Computed values

| compound | space group | system | method | remark | result |
|---|---|---|---|---|---|
| Ta3NbC2N2 | P3m1 | neutral N vacancy (V(N)) (next to 4 Ta), 32-atom simulation cell, with respect to the elemental phases | MS-B86bl | - | E_f 1.7 eV |
| LaCoAl | P2_1/c | (010) slab, 8.8 Å slab | HSE | - | theoretical bandgap 0.0 eV |
| Ti3GaO | Cmcm | - | SG4 | - | average DOS within approximately ±0.2 eV of the Fermi level 0.678 states/eV per atom |
| Cd3Zn13Au2Se12Te6 | Cm | middle impurity pair | N12 | - | theoretical largest gap near EF 0.616 eV; theoretical HOMO-LUMO energy gap ΔEHL 0.000 eV |
| Hg6SeSTe4 | Cm | - | Stillinger-Weber (force field) | - | transverse elastic wave velocity in the polycrystal 1.400 km s⁻¹; Debye temperature derived from elastic moduli 149.0 K |
| Sc3Ni2In4 | P-6 | neutral Ni-on-In antisite defect (Ni(In)) (11-fold site), supercell size: 27 atoms | HSE | - | average DOS within approximately ±0.4 eV of the Fermi level 0.347 states/eV per atom |
| CsReF6 | R-3 | (11-20) slab, 12.1 Å slab | GGA-PBEsol | - | surface energy γ 0.1 J/m² |
| RbSrCl3 | Pnma | (001) slab, 15.2 Å slab | r²SCAN+SOC | - | ionization potential 7.1 eV |
| RuGa2Al6 | P31m | neutral Al-on-Ga antisite defect (Al(Ga)), 27-atom simulation cell, with respect to the elemental phases | TPSS | doubtful: it includes the strain energy of another functional's geometry | E_f 0.3 eV |
| RhCoNiAl3 | P4mm | (110) surface, 6.2 Å film | MACE-MPA-0 (machine-learned potential) | - | surface energy γ 1.8 J/m² |
| Sc2ZnGa | Fm-3m | - | WC | - | average DOS within approximately ±0.4 eV of the Fermi level 0.657 states/eV per atom |
| VW4Si10 | Fmmm | (010) slab, 7.8 Å slab | PET-OMat-S (machine-learned potential) | - | surface energy γ 2.3 J/m² |
| IrSbS | Pca21 | (010) surface, 18.1 Å film | HSE | - | theoretical minimum direct band gap 1.008 eV |
| RbSb2Se4 | P-1 | (001) slab, 9.3 Å slab | r²SCAN+D3(BJ)-ATM | - | ionization potential 5.3 eV |
| IrCo3 | P-6m2 | (11-20) slab, 6.4 Å slab | HSE | - | theoretical bandgap 0.0 eV |
| Au2GaSn2 | Cmc2_1 | - | PET-OMat-S (machine-learned potential) | without LO-TO splitting | highest phonon wavenumber at q = 0 (without LO–TO splitting) 177 cm-1 |
| Ti10B5CSi4 | Pm | - | HSE | - | theoretical bandgap 0.0 eV |
| InAlSbAs | P3m1 | (11-20) slab, 17.3 Å slab | HISS | - | theoretical minimum direct band gap 1.437 eV |
| Zr2N | P-3m1 | (10-10) slab, 5.6 Å slab | PET-OMat-S (machine-learned potential) | - | surface energy γ 1.8 J/m² |
| Mg3Pd | P6_3/mmc | - | r²SCAN | - | a-axis length 4.634 Å; lattice parameter c 8.342 Å; density 3.839 g/cc; nearest-neighbor distance averaged over all atoms 2.698 Å; shortest interatomic distance 2.676 Å |
| wolframite indium tantalate | P2/c | Ca replacing In (Ca(In)), 1 out of 4 | HSE12s | - | theoretical largest gap near EF 4.822 eV; theoretical HOMO-LUMO energy gap ΔEHL 0.542 eV; total spin moment per cell 1 μ_B; maximum local spin moment 0.434 μ_B |
| Ag2GeSSe2 | Cmc2_1 | In replacing Ge (In(Ge)), 1 out of 6 | optPBE-vdW | doubtful: it includes the strain energy of another functional's geometry | substitutional energy -0.3 eV |
| HgZnSTe | Cm | - | PET-MAD-S 1.6+D3(BJ) (machine-learned potential) | - | Debye temperature derived from elastic moduli 180.4 K |
| RbGaSbH | P3m1 | (11-20) surface, 10.9 Å film | HSE | - | theoretical bandgap 2.0 eV |
| B4As3P | P-43m | - | GFN1-xTB (tight binding) | - | empirical Vickers hardness estimate 19.60 GPa; longitudinal acoustic velocity (polycrystalline average) 8.246 km s⁻¹; transverse elastic wave velocity in the polycrystal 5.176 km s⁻¹; Debye temperature derived from elastic moduli 725.2 K |
| Hf3Co2Si2Ge | Cmc2_1 | - | r²SCAN | - | mean separation ⟨d⟩ between germanium and its 9 closest neighbors 2.608 Å |
| InGaTe3 | P1 | neutral In vacancy (V(In)), 30-atom simulation cell, with respect to the elemental phases | GGA-PBEsol | - | E_f 1.5 eV |
| Sr4Ir2NiPtGa8 | Cm | - | PET-OMat-S (machine-learned potential) | - | heat of formation -0.6 eV atom⁻¹ |
| V4InAlC2 | P-6m2 | neutral C vacancy, 32-atom cell | r²SCAN | - | mean radial displacement of the defect's first coordination shell (positive outward) -0.052 Å; maximum atomic displacement in the host lattice 0.100 Å |
| WReS2Se2 | Cm | sheet, number of layers: 2 | r²SCAN+rVV10 | - | average DOS within approximately ±0.2 eV of the Fermi level 0.450 states/eV per atom |
| CsClF | I4/mmm | (110) slab, 12.0 Å slab | HSE | - | ionization potential 7.1 eV |
| Hf5N4 | I4/m | (100) slab, 3.5 Å slab | HSE | doubtful | work function φ 2.6 eV |